Q: What does r²SCAN+rVV10 give for the reaction Mo(NtBu)2(NMe2)2 → Mo(NtBu)2(NMe2)* + NMe2* (Mo(NtBu)2(NMe2)2 = bis(tert-butylimido)bis(dimethylamido)molybdenum) at a full inhibitor layer of trimethoxy(propyl)silane (bound by Si(nPr)(OMe)3 → SiC5H13O2* + CH2O* + ½ H2; 2.0 per nm²) on clean (110) facet of W (cell footprint 1.48 nm²) (remark: the inhibitors move aside, over an unknown barrier)?
A: The reacting Mo-N distance at the transition state is 3.01 Å and the reacting N-W distance at the transition state is 2.98 Å.

Q: What does r²SCAN+rVV10 give for P42/nmc tetragonal ZrO2 containing 6.25% gallium and 6.25% niobium on the metal sites (zero external stress, random alloy modelled by one Zr28Ga2Nb2O64 SQS) (remark: the cell is held, and may deform if free)?
A: The effective polar phonon frequency is 193 cm-1.

Task: estimate the r²SCAN + harmonic transition-state theory result for a-HfO2/a-InGa3Zn2O8 interface with a nearby oxygen vacancy (2.6 Å into the amorphous InGa3Zn2O8 from interface 2, total charge +2, reaction: H in the O vacancy + H on a nearby anion → the vacancy + H2) (remark: one path at one site in one model; only H's modes are counted; no tunnelling; not checked against measurements).
Answer: kinetic isotope effect on the reverse rate, hydrogen over deuterium (at 125 °C) 2.0 and kinetic isotope effect on the reverse rate, hydrogen over deuterium (at 400 °C) 1.9

Q: What does PBEsol give for t-phase ZrO2 (P42/nmc) with 12.5% Gd (cation-site basis) and 3.12% compensating O vacancies (O-site basis) (lattice-matched to the polar phase's (001) plane under 0% biaxial strain, own minimum-energy orientation, cation disorder from a single Zr28Gd4O62 SQS) (remark: the same calculation in r2SCAN+rVV10 missed its lab check; the tetragonal cell is distorted, and is tetragonal only on average)?
A: The mean static permittivity (at fixed strain) is 34.4, the static permittivity normal to the film (at fixed strain, with its fourfold axis in the film's plane) is 37.2, the lowest principal static permittivity (at fixed strain) is 25.7, the middle principal static permittivity (at fixed strain) is 36.8 and the highest principal static permittivity (at fixed strain) is 40.7.

Q: What does r²SCAN on HSE06 geometries give for a nitrogen–aluminum divacancy in AlN (charge +1, spin 1/2, about C1 symmetry, nucleus: Al with 4 N at 1.87 to 1.89 Å, 1.88 Å from the atom with the most spin) (remark: the isotropic part lacks core polarization)?
A: The isotropic ²⁷Al hyperfine coupling a is -25.4 MHz and the axial ²⁷Al hyperfine coupling b (A∥ = a + 2b) is 1.50 MHz.

Task: estimate the RPBE//r²SCAN+rVV10 result for the etch step (*N)ZrF3 + HF(g) → *NH + ZrF4(g) (HF breaking the last Zr-N back bond; once the site has reacted with 2 HF; Zr in place of the reacting Si atom; the site also has a dative bond to *NH2) on β-Si3N4(0001) with 6.0 NH2 and 6.0 NH per nm² (1.50 nm² cell) (remark: r2SCAN+rVV10 missed its lab check on barriers).
Answer: transition-state energy (relative to the separated reactants) 0.56 eV, reverse barrier (from the adsorbed products) 1.61 eV and overall barrier (largest rise from any state to a later one, desorption included) 0.91 eV

Task: estimate the HSE06-D3(BJ)//r²SCAN+rVV10 result for the reaction Hf(NEtMe)4 → Hf(NEtMe)3* + NEtMe* (dissociative adsorption) on adsorbate-free Ge(100) reconstructed p(2×2) with buckled dimers (cell cross-section 1.28 nm² parallel to the surface) (remark: not checked against measurements).
Answer: adsorption energy before reaction (negative if bound) -2.87 eV, reaction energy (from the separated reactants to the product) -2.39 eV and reaction energy (from the separated reactants to the product, at the best site found) -3.12 eV

Q: What does r²SCAN on r²SCAN+rVV10 geometries give for a Zr atom (bonded to 4 Cl, and to 3 O of the surface) of intact adsorbed ZrCl4 on bare alpha-Al2O3 (0001) (adsorption density 0.73 nm⁻²) (remark: less sure, as electrons probably drifted into a level that the hole pulls down)?
A: The Bader charge of Zr (with the core hole, counting its charge) is 2.43 e and the adsorbate's gain of Bader electrons with the core hole (which overstates the charge transfer) is 0.48.

Q: What does r²SCAN+rVV10 give for the reaction Si-CH3 + HCl → Si-Cl + CH4 of one molecule with one Si-CH3 bond in Si30C10O55H30 supercell representing OSG (SiCOH) with 1 terminal methyl per 3 Si (3-bond average, typical sites) (remark: barely checked against measurements; the glass is a bond-switching model; probably about 0.2 eV too low, to judge by coupled cluster on molecules)?
A: The transition-state energy (relative to the free gas and the empty glass) is 1.71 eV and the activation barrier (from the molecule's lowest state beside the bond) is 1.96 eV.

Task: estimate the HSE06-D3(BJ)//r²SCAN+rVV10 result for the reaction [C6H6N]* + Ru(tmm)(CO)3 → [C6H6N]Ru(tmm)(CO)2* + CO (Ru(tmm)(CO)3 = tricarbonyl(trimethylenemethane)ruthenium) at a full inhibitor layer of aniline (bound by aniline + OH* → C6H6N* + H2O; 4.2 per nm²), less one molecule per cell, on amorphous HfO2 surface bearing 6.7 OH groups per nm² (cell footprint 1.19 nm²) (remark: not checked against measurements; one patch of a glass that a learned potential made).
Answer: reaction energy (from the separated reactants to the adsorbed products) 1.14 eV and reaction energy (from the separated reactants to the separated products) 1.28 eV

Q: What does rev-vdW-DF2 give for MoONCl3 on Mo/N-terminated β-Mo2N(001) (remark: some starts fell apart, so it may be short-lived)?
A: The net Bader charge on the adsorbate is -2.38 e, the work function change on adsorption (one adsorbate per 1.08 nm²) is 0.43 eV and the highest harmonic wavenumber of the adsorbate is 691 cm-1.

Q: What does ωB97M-V//ωB97X-D3(BJ) give for the gas-phase reaction Si(CH3)3(OCH3) + cyclo[OSiH2OSiH2OSiH2OSiH2] → Si(CH3)3(OSiH2OSiH2OSiH2OSiH2OCH3) (second reactant: a molecular model of a siloxane ring of four Si; surface modeled: silica) (remark: not checked against measurements)?
A: The activation enthalpy at 298 K (from separated reactants, singlet path) is 94.8 kJ/mol.

Q: What does HSE06 on r²SCAN geometries give for a Zn atom (bonded to 4 O; 3.59 Å from the defect) at an O vacancy (charge 0; the missing O was bonded to 1 In, 2 Ga and 1 Zn; nearest metals Ga at 1.6 Å, Ga at 1.7 Å, Zn at 1.8 Å, In at 2.8 Å and Ga at 3.2 Å) in amorphous In-Ga-Zn oxide (In:Ga:Zn = 1:3:6) (remark: such values missed their lab check; a learned potential made the glass)?
A: The quadrupole coupling C_Q of ⁶⁷Zn is 49.5 MHz.

Task: estimate the RPBE on r²SCAN+rVV10 geometries result for a single Mn atom on free-standing graphene with a divacancy co-doped by N and O alternating over its 4 rim sites (remark: the same calculation in r2SCAN+rVV10 missed its lab check).
Answer: binding energy (at its deepest site, against the free atom, positive if bound) 1.95 eV, energy relative to the free atom (at the transition state for passing through) -1.64 eV, energy relative to an adatom on the pristine sheet (at its deepest site) -2.18 eV and energy relative to an adatom on the pristine sheet (at the transition state for passing through) -1.88 eV

Task: estimate the transition-state theory on optB88-vdW//r²SCAN+rVV10 result for the reaction WF6 → WF5* + F* at a full inhibitor layer of bis(dimethylamino)dimethylsilane (bound by SiMe2(NMe2)2 → SiC4H12N* + C2H6N*; 1.1 per nm²), less one molecule per cell, on clean (100) surface of TiN (1.78 nm² periodic slab, gas held at 10 Pa) (remark: not checked against measurements; its electronic state is in doubt; with estimated vibrations).
Answer: Arrhenius activation energy of the reaction from the adsorbed state (400 °C) 0.61 eV, log10 of the rate constant of the reaction from the adsorbed state in s⁻¹ (400 °C) 8.7, log10 of the reverse rate constant in s⁻¹ (400 °C) 0.7 and log10 of the reaction probability per collision (400 °C) 0.0

Task: estimate the r²SCAN result for the 12 non-hydroxyl O atoms (those within 4 Å of the defect) at interstitial H (charge -1; as a hydroxyl; nearest metals Ga at 2.3 Å, Ga at 2.6 Å, Ga at 2.7 Å, In at 2.8 Å and Ga at 3.1 Å) in a-InGaO (In:Ga = 1:2) (remark: not checked against measurements; a learned potential made the glass; metals trap two of the electrons, and in HSE06 such forms are almost never as stable as charge +1; includes a lasting rearrangement of the glass; without the cell's charged background, about 0.2 eV higher per unit of positive charge).
Answer: mean initial-state O 1s binding-energy shift (relative to the same atoms without the defect) 0.05 eV